Compound; Space group; Method; DOS at the Fermi level [per eV per atom]
Ba3Ni7B2; R-3m; r2SCAN; 0.39
AuCuMnPd; I-4m2; r2SCAN; 0.24
SrAuIn4; Pmma; r2SCAN; 0.42
AlNi2Zn2; Imma; r2SCAN; 0.38
AlGaSrZn2; I4mm; r2SCAN; 0.33
Pt3Rh; Cmmm; r2SCAN; 1.42
Au2IrLa4; C2/m; r2SCAN; 0.88
Ga4IrPtY2; Amm2; r2SCAN; 0.47
V5WMo6; Immm; r2SCAN; 0.53
CNb2Ni2Ti2; I-4m2; r2SCAN; 0.90
iridium (Ir); R-3m; r2SCAN; 1.01
Ir4Nb3W; Pmmm; r2SCAN; 0.69
Rh6VZn5; Cmmm; r2SCAN; 0.44
Ba2Pt3SbO12; R-3m; r2SCAN; 0.28
AuCTi3; P2_1/m; r2SCAN; 0.60
ordered Zr0.2Ti0.8Pd; P4/mmm; r2SCAN; 0.81
Au2SiSrZn; I-4m2; r2SCAN; 0.33
HfTi3In3; P63/m; r2SCAN; 0.40
Co5InTi4; P4/mmm; r2SCAN; 0.44
AsBi5Sr8; I-4; r2SCAN+rVV10; 0.75
ordered LaAu2In0.5Al1.5; P-4m2; r2SCAN; 0.55
CrCo2Ir; Ama2; r2SCAN; 0.62
Ho4InIr; F-43m; r2SCAN; 0.59
CFe2GeSiZr2; Cm; r2SCAN; 0.29
AlCoCuSc; F-43m; r2SCAN; 0.44
Pd6Cu2Zn; C2/m; r2SCAN; 0.69
Ba2PdPtZn6; Fm-3m; r2SCAN; 0.38
Sr2SnN2; Cmce; r2SCAN; 0.048
Ag2La4N; I4/mmm; r2SCAN; 0.94
AgCuY; C2/m; r2SCAN; 0.46
AuPt2Zn3Zr3; P-62m; r2SCAN; 0.58
C2GaNb4Sb; P-6m2; r2SCAN; 0.34